r2SCAN predicts that Hg substituting for In (HgIn) in a sheet of ordered In0.25Ga0.75Se (1/4 substitution) has a ΔE_sub of 1.69 eV.
PBE predicts that Sb substituting for Pb (SbPb) in Pb2Ag5O6 (P-31m) (1/4 substitution) has a ΔE_sub of -1.86 eV.
PET-OMat-S (machine-learned potential) gives Se substituting for S (SeS) (site 4 of 6) in MoTiPdS6 (Cm) (1/18 substitution) (remark: doubtful: it includes the strain energy of another functional's geometry) a ΔE_sub of 0.15 eV.
MACE-MPA-0+D3(BJ) (machine-learned potential) predicts that Bi substituting for Zr (BiZr) in ZrHf2Se6 (P-3m1) (1/4 substitution) has a ΔE_sub of 3.95 eV.
PET-OMAD-S+D3(BJ) (machine-learned potential) predicts that Sb substituting for S (SbS) (site 4 of 5) in ordered BaSe0.75S1.25 (P1) (1/15 substitution) has a ΔE_sub of 1.79 eV.
PBE predicts that C substituting for N (CN) (site 4 of 4) in Al5ScN6 (R3) (1/12 substitution) has a ΔE_sub of 4.11 eV.
PBEsol gives Mg substituting for Ga in GaAl3As4 (P1) (1 in 4) a ΔE_sub of 0.55 eV.
PBE gives Ni substituting for Cu (NiCu) (next to 4 Al and 4 Cu) in D03 AlCu3 (Fm-3m) (1/24 substitution) (remark: doubtful: it includes the strain energy of another functional's geometry) a ΔE_sub of -0.56 eV.
TPSS predicts that W substituting for Ta (WTa) (site 1 of 2) in Ta2ScYO8 (P2) (1/4 substitution) (remark: doubtful: it includes the strain energy of another functional's geometry) has a ΔE_sub of 3.77 eV.
RPBE predicts that Fe substituting for Al (FeAl) in Al4CuPt (I422) (1/16 substitution) (remark: doubtful: it includes the strain energy of another functional's geometry) has a ΔE_sub of 0.90 eV.
r2SCAN gives Sb substituting for Pb in PbCdSSe (R3m) (1 in 7) (remark: doubtful) a ΔE_sub of 1.59 eV.
MACE-MPA-0+D3(BJ) (machine-learned potential) predicts that As substituting for Se (AsSe) in Mg3S2Se (P-3m1) (1/4 substitution) has a ΔE_sub of 2.07 eV.
r2SCAN+rVV10 gives Cd substituting for In in InGaSb2 (P3m1) (1 in 9) a ΔE_sub of 0.53 eV.
PBEsol predicts that Ga substituting for Hg (GaHg) in Hg2CdTe3 (C2) (1/8 substitution) (remark: doubtful: it includes the strain energy of another functional's geometry) has a ΔE_sub of 0.10 eV.
LAK gives Pb substituting for Al (PbAl) in AlBN2 (P-4m2) (1/8 substitution) (remark: doubtful: it includes the strain energy of another functional's geometry) a ΔE_sub of 9.63 eV.
PBE predicts that Hf substituting for Ti in ZrTiN2 (R-3m) (1 in 7) (remark: doubtful) has a ΔE_sub of -0.22 eV.
PBE+D3(BJ) gives Sb substituting for Si (SbSi) in zinc-blende SiC (1/16 substitution) (remark: doubtful: it includes the strain energy of another functional's geometry) a ΔE_sub of 3.93 eV.
MACE-MPA-0 (machine-learned potential) predicts that N substituting for C (NC) (site 2 of 6) in HfSi5C6 (Pm) (1/12 substitution) has a ΔE_sub of -1.55 eV.
r2SCAN gives Si substituting for P (SiP) in Y2PF3 (Cmmm) (1/4 substitution) a ΔE_sub of 2.62 eV.
PBE gives Zn substituting for Si (ZnSi) in B20 CoSi (P2_13) (1/16 substitution) a ΔE_sub of 1.29 eV.
MACE-MPA-0 (machine-learned potential) gives Lu substituting for Sc (LuSc) in Cd3Sc (P6_3/mmc) (1/6 substitution) a ΔE_sub of -0.03 eV.
PBE predicts that N substituting for O (NO) (site 2 of 2) in TiMg2GeO6 (R3) (1/24 substitution) has a ΔE_sub of 5.24 eV.
MACE-MPA-0 (machine-learned potential) gives Zn substituting for Ga (ZnGa) in AlGaO3 (R-3) (1/8 substitution) a ΔE_sub of 2.28 eV.
r2SCAN+rVV10 gives Al substituting for Si (AlSi) (next to 4 Sn) in ordered Si0.5Sn0.25Ge0.25 (Pmm2) (1/12 substitution) (remark: doubtful: it includes the strain energy of another functional's geometry) a ΔE_sub of 0.48 eV.